Simulation summary

Q: What does HSE06 give for ScTaN2O (Fmm2)?
A: The energy of formation is -1.85 eV/atom.

Task: estimate the SevenNet-l3i5 (machine-learned potential) result for C1 Hf1 Mo3 N3 (Amm2) (remark: doubtful: it relaxed to a cell whose proportions differ from the given one's by over 8%).
Answer: energy of formation -0.52 eV/atom

Task: estimate the PET-MAD-S 1.6 (machine-learned potential) result for BaAgGa3 (I-4m2).
Answer: energy of formation -0.45 eV/atom

Q: What does PBEsol give for Al1 N8 Sc6 Y1 (Cmmm)?
A: The energy of formation is -1.88 eV/atom.

Q: What does HSE06 give for Bi1 Br6 Cd1 In1 (P312)?
A: The energy of formation is -0.91 eV/atom.

Task: estimate the PBEsol result for In4GaP2Sb3 (R3m).
Answer: energy of formation -0.10 eV/atom

Q: What does r2SCAN give for Ag1 Cs1 K1 Sb1 (P2_1/m)?
A: The energy of formation is -0.51 eV/atom.

Task: estimate the PBEsol result for ordered Mo0.5W0.5TiSi2 (Pmm2).
Answer: energy of formation -0.40 eV/atom

Q: What does rVV10 give for Ga2 H6 Sr1 (R3m)?
A: The energy of formation is -0.04 eV/atom.

Task: estimate the rMS-RPBEl result for Be2 Pb3 S5 (R-3m) (remark: doubtful: it includes the strain energy of another functional's geometry).
Answer: energy of formation -0.26 eV/atom

Task: estimate the HSE06 result for Ta1 V5 (Cmmm) (remark: doubtful: it includes the strain energy of another functional's geometry).
Answer: energy of formation 0.04 eV/atom

Q: What does HSE06 give for Ge1 Ni2 Pd1 Si2 (P4mm)?
A: The energy of formation is -0.31 eV/atom.